Calculated properties

At the r2SCAN with HSE06 band edges level, N on O's site in CsNaTiO3 (space group Cmcm) (site 8e at 0.29 0 0) shows an emission linewidth at room temperature for electron capture by the 0 charge state of 0.65 eV.
According to r2SCAN with HSE06 band edges, the point defect Sn_Ca in calcium orthostannate (Ca2SnO4) (space group No. 55) (remark: further charges may be stable) has a PL band width W(300 K) for hole capture by the 0 state of 0.63 eV.
At the r2SCAN with HSE06 band edges level, interstitial P in Ga8As7P (space group F-43m) shows a PL band width W(300 K) for hole capture by the -1 state of 0.27 eV.
At the r2SCAN+rVV10 with HSE06 band edges level, the point defect N_Se in ordered SiSe0.5S1.5 (space group No. 8) shows an emission linewidth at room temperature for electron capture by the 0 charge state of 0.33 eV.
According to r2SCAN+rVV10 with HSE06 band edges, the point defect Sn_Bi in orthorhombic bismuth selenide (4c position, (x, y, z) = (0.01, 0.25, 0.17)) (remark: further charges may be stable) has an emission linewidth at room temperature for electron capture by the 0 charge state of 0.27 eV.
At the r2SCAN with HSE06 band edges level, the point defect Sn_Bi in bismuth vanadate (BiVO4) (space group No. 60) shows a PL band width W(300 K) for hole capture by the -1 state of 0.56 eV.
According to r2SCAN with HSE06 band edges, Zr on Er's site in NaErS2 (space group R-3m) (remark: further charges may be stable) has a PL band width W(300 K) for hole capture by the 0 state of 0.39 eV.
According to r2SCAN+rVV10 with HSE06 band edges, the point defect N_Te in CuYBaTe2Se (space group No. 63) (remark: further charges may be stable) has an emission linewidth at room temperature for electron capture by the 0 charge state of 0.32 eV.